{"compound": "reaction Ru(C6H6)(chd)* → Ru(cyclo[CCHCHCHCHCH])(chd)* + H* on Ru(0001) precovered with 7.5 H per nm²", "system": "1.59 nm² cell, chd: 1,3-cyclohexadiene", "method": "optB88-vdW//rev-vdW-DF2", "remark": "the same calculation in rev-vdW-DF2 missed its lab check on clean surfaces' barriers; any barrier to entering the layer is left out", "E_a,app (from the gas-phase reactant) [eV]": -0.70}
{"compound": "isolated Cu adatom on Mo(110) with 25% Pb in the top layer", "method": "DFT-PBEsol", "remark": "not checked against measurements; the added element's arrangement is assumed", "adatom migration barrier for hopping in the most favourable direction [eV]": 0.763}
{"compound": "GaN(10-10) with full NH2 coverage of the surface Ga sites and full H coverage of the surface N sites (one per site)", "system": "reaction NH2* + H2S → SH* + NH3 (surface group's replacement), 0.99 nm² cell", "method": "RPBE//r²SCAN+rVV10", "remark": "not checked against measurements; a higher saddle may lie on the way; the saddle covers only a later part of the step", "ΔE‡ (from the start of the path) [eV]": 1.15, "transition-state energy relative to the separated reactants [eV]": 1.06, "reverse reaction barrier relative to the adsorbed product state [eV]": 1.38}
{"compound": "amorphous Al2O3 surface with 7.2 OH groups per nm² after chemisorption of Mo(C6H6)2 as Mo(C6H6)* with elimination of C6H6", "system": "reaction Mo(C6H6)* + H2 → Mo(H2)* + C6H6 (with the co-reactant's H-H bond parted), 1.11 nm² cell", "method": "optB88-vdW//r²SCAN+rVV10", "remark": "not checked against measurements; a higher saddle may lie on the way; a lower path may exist; a spin crossing wasn't calculated; one patch of a glass that a learned potential made; the precursor's own reaction is doubtful; the products lie above the transition state; the slab has a lower form", "activation barrier relative to the adsorbed state [eV]": 0.52, "transition-state energy relative to the separated reactants [eV]": 0.22}
{"compound": "4H-silicon carbide", "system": "N in an interstitial position (N_i), net spin 1 μB at charge 0 and 0 μB at charge -1, in a metastable form at charge -1", "method": "DFT (r2SCAN)", "remark": "this method missed its lab check", "acceptor level (0/1-) above E_v [eV]": 2.02, "acceptor level (0/1-) below E_c [eV]": 0.58}
{"compound": "gaseous Sn(vinyl)4", "system": "name: tetravinyltin", "method": "r²SCAN-D4//ωB97X-D3(BJ)", "remark": "not checked against measurements; the ion is at best metastable", "adiabatic electron affinity [eV]": -0.07, "VDE of the anion [eV]": 1.01}
{"compound": "RuAl (ruthenium aluminide)", "space_group": "Pm-3m", "system": "isolated 1.9 nm thick (110) slab, 9 atomic layers, 300 K, current along [1-10]", "method": "PBEsol + non-self-consistent spin-orbit coupling on rescaled r²SCAN geometries", "remark": "not checked against measurements; functionals differ widely on its moments", "G_ball/W [G₀/nm]": 20.9, "ballistic Landauer conductance per cross-sectional area G/A [×10¹⁵ S/m²]": 0.855, "ballistic conductance per unit area relative to bulk": 0.640, "σ/σ_bulk (same constant τ)": 0.496}
{"compound": "gas-phase dissociative electron attachment e⁻ + TiCl(OMe) → TiCl⁻ + OCH3", "method": "CCSD(T)//ωB97X-D3(BJ)", "remark": "not checked against measurements", "thermodynamic threshold energy at 0 K [eV]": 3.82}
{"compound": "P adlayer on the mixed Al/Rh-terminated RhAl(110) surface", "system": "1.01 nm² cell", "method": "rev-vdW-DF2", "remark": "not checked against measurements", "average formation energy per adsorbate at a coverage of 1.0 nm⁻², relative to gas-phase PH3 and H2 [eV]": -0.88, "average formation energy per adsorbate at a coverage of 4.0 nm⁻², relative to gas-phase PH3 and H2 [eV]": -0.96, "average formation energy per adsorbate at a coverage of 5.9 nm⁻², relative to gas-phase PH3 and H2 [eV]": -0.87, "average formation energy per adsorbate at a coverage of 7.9 nm⁻², relative to gas-phase PH3 and H2 [eV]": -0.86, "average formation energy per adsorbate at a coverage of 9.9 nm⁻², relative to gas-phase PH3 and H2 [eV]": -0.77, "average formation energy per adsorbate at a coverage of 11.9 nm⁻², relative to gas-phase PH3 and H2 [eV]": -0.73}
{"compound": "gas-phase reaction Ge(NMe2)4 + H2S → Ge(NMe2)3(SH) + HNMe2", "method": "r²SCAN-D4//PBE0-D3(BJ)", "remark": "not checked against measurements", "ΔrH(298 K) [kJ mol⁻¹]": -36.7}
{"compound": "glassy MgAl2O4", "system": "reaction Al-O + H2O → Al-OH + H-O of one molecule with one Al-O bond, at one 1.91 Å bond picked as typical, with the attacked Al bonded to 6 O, and the leaving O to 3 Al and 1 Mg at angles of 91°, 95° and 166° to the bond", "method": "transition-state theory on r²SCAN+rVV10", "remark": "not checked against measurements; a learned potential made the glass; other bonds change too; the search is unsure in glasses with a metal; includes the molecule's move from another atom, where it may react more easily; no tunnelling or back reaction", "lg k at 400 °C (rate constant k in s⁻¹, reactant molecule already beside the bond)": -6.7, "lg k at 900 °C (rate constant k in s⁻¹, reactant molecule already beside the bond)": 1.8}
{"compound": "amorphous InGaZnO_x (In/Ga/Zn molar ratio 3/1/2)", "system": "O atom (neighbours Ga at 1.90 Å (which has 4 O), Zn at 1.96 Å (3 O), Zn at 2.08 Å (4 O), In at 2.26 Å (5 O); 2.98 Å from the defect) at an O vacancy (charge +2; the missing O was bonded to 1 In and 2 Zn; nearest metals Zn at 2.2 Å, In at 2.6 Å, Zn at 2.9 Å, Zn at 3.2 Å and In at 3.2 Å)", "method": "LAK with a full core hole on r²SCAN geometries", "remark": "such values missed their lab check; a learned potential made the glass", "oxygen K-edge absorption threshold shift ΔE relative to the same atom in the absence of the defect [eV]": 0.28, "O K-edge XAS centroid shift vs. the same atom in the defect-free structure [eV]": 0.01}
{"compound": "bare Cu(111) versus amorphous HfO2 with 6.7 OH per nm²", "system": "initial uptake of tetrakis(tert-butoxo)hafnium after the inhibitor butylphosphonic acid (100 Pa; a layer with a one-molecule gap in each cell wherever it stays), precursor at 10 Pa", "method": "transition-state theory on r²SCAN+rVV10 (no better than guessing on published processes)", "remark": "this method missed its lab check on sticking probabilities; first steps on ideal surfaces, not a film's selectivity; one patch of a glass that a learned potential made; the limits are for a further step that takes 1 s or no time; this approach missed its lab check on selectivity; uptake on Cu(111) is rough; uptake on HfO2 is rough", "lower limit of log10 of the uptake-rate ratio Cu(111)/HfO2 at 150 °C": -34.2, "lower limit of log10 of the uptake-rate ratio Cu(111)/HfO2 at 250 °C": -27.5, "lower limit of log10 of the uptake-rate ratio Cu(111)/HfO2 at 350 °C": -23.0, "upper estimate of log10 of the uptake rate on Cu(111) relative to HfO2 at 150 °C": -28.9, "upper estimate of log10 of the uptake rate on Cu(111) relative to HfO2 at 250 °C": -23.0, "upper estimate of log10 of the uptake rate on Cu(111) relative to HfO2 at 350 °C": -19.1}
{"compound": "wurtzite AlN alloyed with Gd at 8.33% of the cation sites", "system": "(0001) film at -3% biaxial strain, one quasi-random Al44Gd4N48 cell, uniform polarization reversal through the layered hexagonal structure", "method": "DFT (r2SCAN)", "remark": "the same calculation in r2SCAN+rVV10 missed its lab check; real films switch at far lower fields", "forward intrinsic coercive field (maximum-slope estimate from the switching path) [MV/cm]": 60.1, "backward-switching intrinsic E_c, from the steepest gradient of the energy–polarization path [MV/cm]": 59.9}
{"compound": "zinc-blende SiGe", "system": "Si-site Pd (PdSi), an ordered alloy, net spin 1 μB at charge -1 and 0 μB at charge -2", "method": "DFT (r2SCAN)", "remark": "the spin is unsure; one charge would lose its carrier to a band; such values missed their lab check", "lattice relaxation energy in charge state -1, starting from the relaxed structure of charge state -2 [eV]": 0.08, "Huang-Rhys parameter for charge state -1, from the relaxed geometry of charge state -2": 7.1, "effective phonon energy ħΩ in charge state -1, along the -1/-2 configuration coordinate [meV]": 11, "lattice relaxation energy in charge state -2, starting from the relaxed structure of charge state -1 [eV]": 0.09, "Huang-Rhys parameter for charge state -2, from the relaxed geometry of charge state -1": 10, "effective phonon energy ħΩ in charge state -2, along the -1/-2 configuration coordinate [meV]": 9}
{"compound": "amorphous InGaZnO_x (In/Ga/Zn molar ratio 4/1/1)", "system": "O atom (bonded to 2 In and 2 Zn; 3.45 Å from the defect) at interstitial H (charge +1; as a hydroxyl; nearest metals In at 2.6 Å, Zn at 2.6 Å, In at 2.7 Å, In at 2.8 Å and Ga at 3.2 Å)", "method": "DFT (r2SCAN)", "remark": "not checked against measurements; a learned potential made the glass; without the cell's charged background, about 0.2 eV higher per unit of positive charge; with the core hole its sign may differ", "initial-state O 1s core-level shift (CLS) from the mean O binding energy in the defect-free film [eV]": -0.13, "initial-state O 1s core-level binding energy shift relative to the same atom in the defect-free structure [eV]": 0.05}
{"compound": "a-Si3N4 slab terminated by NH2 (4.3 nm⁻²) and NH (4.3 nm⁻²)", "system": "reaction N-H* + TiBr4 → N-TiBr3* + HBr, 1.16 nm² cell, gas at 10 Pa", "method": "transition-state theory on HSE06-D3(BJ)//r²SCAN+rVV10", "remark": "r2SCAN+rVV10 missed its lab check on sticking probabilities; includes a surface proton's move; its edge-sharing tetrahedra may be unusually reactive; one patch of a glass that a learned potential made; the adsorbed by-product has given its proton to another atom; the saddle may be that of another motion; the slab has a lower form", "log10 of the net turnover frequency in s⁻¹ at 150 °C, neglecting competing reactions": -2.6, "log10 of the net turnover frequency in s⁻¹ at 250 °C, neglecting competing reactions": 0.4, "log10 of the net turnover frequency in s⁻¹ at 350 °C, neglecting competing reactions": 2.4, "log10 of the net turnover frequency in s⁻¹ at 450 °C, neglecting competing reactions": 3.6}
{"compound": "LuPdSn", "space_group": "P-62m", "system": "r2SCAN structure", "method": "hybrid DFT (HSE06)", "areal ballistic conductance for transport normal to the (0001) plane [×10¹⁵ S/m²]": 0.510, "areal ballistic conductance for transport normal to the (10-10) plane [×10¹⁵ S/m²]": 0.197, "areal ballistic conductance for transport normal to the (11-20) plane [×10¹⁵ S/m²]": 0.191, "areal ballistic conductance for transport normal to the (10-11) plane [×10¹⁵ S/m²]": 0.467}
{"compound": "Ge:Al (Fd-3m, 3.12 at.% substitutional, N_Al = 1.4×10²¹ cm⁻³)", "system": "periodic array of neutral dopants, at the undoped r2SCAN lattice, no spin-orbit coupling, conduction band edge taken at L", "method": "HSE06 on r²SCAN geometries", "remark": "not checked against measurements", "no. of itinerant holes per dopant atom": 1}
{"compound": "diffusion of the Cu self-interstitial along the (211) twin boundary in θ-CuAl2", "method": "RPBE", "remark": "not checked against measurements", "migration activation energy E_a,m parallel to [01-1] [eV]": 0.98, "in-plane hopping barrier perpendicular to [01-1] [eV]": 0.98, "migration barrier along the easiest direction, referenced to bulk [eV]": 0.38, "migration barrier in the easiest direction minus the bulk's, plus the segregation energy [eV]": -0.29}
{"compound": "gas-phase reaction BH2(OiPr) → BH2(OH) + propene", "method": "ωB97M(2)//PBE0-D3(BJ)", "remark": "not checked against measurements", "ΔrH(298 K) [kJ mol⁻¹]": 71.5}
{"compound": "Ca-doped polar orthorhombic Hf0.5Zr0.5O2 (Pca2₁) with Ca on 3.12% of cation sites and charge-compensating vacancies on 1.56% of O sites", "system": "(001) film at -1% biaxial strain, one quasi-random Zr16Hf15CaO63 cell, uniform polarization reversal with the polar and spacer layers swapping roles", "method": "r²SCAN+rVV10", "anion switching displacement relative to the cations (mean) [Å]": 0.552, "average effective charge carried by an anion during switching [e]": -2.00}
{"compound": "gas-phase dissociative ionization e⁻ + SnMe3(NHtBu) → SnMe3 + NHtBu⁺ (rearranged) + 2 e⁻", "method": "ωB97M-V//ωB97X-D3(BJ)", "remark": "not checked against measurements", "thermodynamic threshold energy at 0 K [eV]": 7.99}
{"compound": "the gas-phase addition WOF4 + BH3 → WH(BH2O)F4", "method": "PW6B95-D3(BJ)//ωB97X-D3(BJ)", "remark": "not checked against measurements", "reaction enthalpy ΔH_r (298 K) [kJ mol⁻¹]": -28.0}
{"compound": "amorphous InGaZnO_x (In/Ga/Zn molar ratio 5/1/6)", "system": "O atom (bonded to 1 In and 3 Zn; 3.71 Å from the defect) at an O vacancy (charge 0; the missing O was bonded to 3 In; nearest metals In at 1.3 Å, In at 2.2 Å, In at 3.0 Å, Zn at 3.3 Å and In at 3.3 Å)", "method": "LAK on r²SCAN geometries", "remark": "such values missed their lab check; a learned potential made the glass; includes a lasting rearrangement of the glass", "C_Q(¹⁷O) [MHz]": -1.30}
{"compound": "wurtzite Al0.67Sc0.33N alloyed with Y at 16.7% of the cation sites", "system": "(0001) film at -3% biaxial strain, one quasi-random Al24Sc16Y8N48 cell", "method": "r²SCAN+rVV10", "remark": "the same calculation in HSE06 missed its lab check", "calculated VBM–CBM gap (counting any defect levels) [eV]": 3.2}
{"compound": "gas-phase reaction Al(dmap)I2 → Al(CH3)I2 + CH3N(CH3)CH2CHO", "system": "dmap: 1-dimethylamino-2-propoxide", "method": "PBE0-D3(BJ)", "remark": "not checked against measurements", "heat of reaction, ΔH, at 298 K [kJ mol⁻¹]": 297.3, "Δ_rS(298 K, 1 bar) [J/(mol K)]": 235}
{"compound": "gaseous GaMe3(NHMe2)", "system": "name: (dimethylamine)trimethylgallium", "method": "binary-encounter-Bethe (BEB) theory on Hartree-Fock orbitals with an ωB97M-V threshold", "remark": "not checked against measurements", "total electron-impact ionization cross section at 70 eV [Å²]": 20.4, "total electron-impact ionization cross section at 100 eV [Å²]": 19.9, "total electron-impact ionization cross section at 200 eV [Å²]": 15.9, "total electron-impact ionization cross section at 500 eV [Å²]": 9.46, "total electron-impact ionization cross section at 1000 eV [Å²]": 5.81}
{"compound": "low quartz (silicon dioxide)", "system": "O-site Se (SeO), charge +1, spin 1/2, about C1 symmetry, nucleus: Si with 3 O at 1.58 to 1.59 Å and 1 Se at 2.28 Å, 2.28 Å from the atom with the most spin, mean of 2 alike", "method": "hybrid DFT (HSE06)", "remark": "the isotropic part lacks core polarization", "A_iso(²⁹Si) [MHz]": 23.3, "A_dip(²⁹Si) (A∥ = A_iso + 2A_dip) [MHz]": 0.77}
{"compound": "a shorted capacitor of polar (Pca21) Hf0.5Zr0.5O2 (001) between B-ended ZrB2(0001) electrodes", "system": "8 cation planes thick, ordered alloy, AlB2-type ZrB2 strained to fit the film, abrupt single-domain model, polarization counted from cubic fluorite", "method": "PBEsol with a finer k-mesh on r²SCAN+rVV10 geometries", "remark": "the same calculation in HSE06 missed its lab check", "E_C − E_F at the interface that the polarisation points away from [eV]": 1.71, "electron injection barrier at the electrode to which the polarization points [eV]": 2.07, "φ_Bp at the interface where P points from the electrode into the film [eV]": 2.37, "hole SBH at the interface on the head side of the polarization vector [eV]": 2.01}
{"compound": "HfZrO4", "space_group": "Pc", "system": "F on O's site next to interstitial H, polar orthorhombic phase, Hf and Zr in alternate (001) planes, charge -2, on the O site with 2 Zr at 2.04 to 2.16 Å and 1 Hf at 2.13 Å", "method": "DFT (r2SCAN)", "net atomic charge from Bader analysis for one O atom 3.3 Å from the center of the defect [e]": -1.32, "net atomic charge from Bader analysis for one O atom 3.4 Å from the center of the defect [e]": -1.30, "net atomic charge from Bader analysis for one O atom 3.6 Å from the center of the defect [e]": -1.32, "net atomic charge from Bader analysis for one Hf atom 4.1 Å from the center of the defect [e]": 2.39, "net atomic charge from Bader analysis for one O atom 4.8 Å from the center of the defect [e]": -1.34, "net atomic charge from Bader analysis for one O atom 5.0 Å from the center of the defect [e]": -1.34}
{"compound": "amorphous Ta2O5 with 4.7 OH per 100 Å² of surface", "system": "HfCl4 adsorbed on a full inhibitor layer of acetic acid (bound by AcOH + OH* → C2H3O2* + H2O; 3.9 per nm²), 1.27 nm² cell, gas at 10 Pa", "method": "transition-state theory on optB88-vdW//r²SCAN+rVV10", "remark": "not checked against measurements; one patch of a glass that a learned potential made; the slab has a lower form; with estimated vibrations", "base-10 logarithm of the equilibrium fractional coverage of the intact adsorbate at 250 °C, without reactions": 0.0}